Relaxed structures from a DFT study of the reaction NH3* + F* → NH2* + HF* on Ru(0001) precovered with 13.8 O per nm²

They can include metastable forms and reference structures, such as a clean host or a free molecule. Learned potentials proposed many of the starting structures, and made any amorphous part.

A slab (O14Ru64), relaxed in rev-vdW-DF2 with the first 32 atoms held:
78
Lattice="10.8425 0 0 -5.4212 9.3898 0 0 0 22.5" pbc="T T F"
Ru 0 1.565 6
Ru 2.711 1.565 6
Ru 5.421 1.565 6
Ru 8.132 1.565 6
Ru -1.355 3.912 6
Ru 1.355 3.912 6
Ru 4.066 3.912 6
Ru 6.777 3.912 6
Ru -2.711 6.26 6
Ru 0 6.26 6
Ru 2.711 6.26 6
Ru 5.421 6.26 6
Ru -4.066 8.607 6
Ru -1.355 8.607 6
Ru 1.355 8.607 6
Ru 4.066 8.607 6
Ru 1.355 0.783 8.138
Ru 4.066 0.783 8.138
Ru 6.777 0.783 8.138
Ru 9.487 0.783 8.138
Ru 0 3.13 8.138
Ru 2.711 3.13 8.138
Ru 5.421 3.13 8.138
Ru 8.132 3.13 8.138
Ru -1.355 5.477 8.138
Ru 1.355 5.477 8.138
Ru 4.066 5.477 8.138
Ru 6.777 5.477 8.138
Ru -2.711 7.825 8.138
Ru 0 7.825 8.138
Ru 2.711 7.825 8.138
Ru 5.421 7.825 8.138
Ru 8.135 1.57 10.244
Ru -2.73 6.263 10.249
Ru -4.075 8.603 10.245
Ru -0.013 1.562 10.267
Ru 2.715 1.575 10.255
Ru 5.418 1.568 10.274
Ru -1.375 3.915 10.27
Ru 1.355 3.919 10.255
Ru 4.054 3.917 10.272
Ru 6.768 3.92 10.259
Ru 0.007 6.267 10.257
Ru 2.702 6.259 10.273
Ru 5.416 6.262 10.274
Ru -1.358 8.612 10.28
Ru 1.353 8.611 10.274
Ru 4.058 8.605 10.258
Ru -0.05 3.104 12.343
Ru 1.313 0.784 12.398
Ru 9.526 0.853 12.417
Ru 8.203 3.136 12.416
Ru -1.377 5.444 12.399
Ru 4.063 0.787 12.492
Ru 6.797 0.796 12.508
Ru 2.667 3.115 12.477
Ru 5.413 3.13 12.492
Ru 1.319 5.451 12.477
Ru 4.049 5.474 12.487
Ru 6.795 5.465 12.466
Ru -2.721 7.822 12.491
Ru 0.001 7.824 12.491
Ru 2.701 7.823 12.493
Ru 5.415 7.858 12.465
O 2.622 1.552 13.664
O 5.425 1.577 13.707
O 8.25 1.639 13.697
O 1.196 3.823 13.665
O 4.036 3.909 13.694
O 6.856 3.894 13.659
O -2.683 6.201 13.681
O -0.058 6.193 13.665
O 2.688 6.241 13.697
O 5.428 6.271 13.665
O -1.363 8.605 13.688
O 1.363 8.61 13.709
O -4.105 8.666 13.682
O 4.084 8.695 13.658
